Calculated properties

| formula | case | theory | d_min(Zn-Al) [angstrom] | expansion normal to the boundary relative to the clean boundary [angstrom] |
|---|---|---|---|---|
| Zn at the Σ11 (113)[1-10] symmetric tilt grain boundary in fcc Al | substituting for Al, 2.52 solute atoms per nm² | DFT (r2SCAN) | 2.64 | -0.01 |